{"compound": "TaNb2O8", "space_group": "P-1", "method": "hybrid DFT (HSE06)", "calculated least direct gap [eV]": 4.19}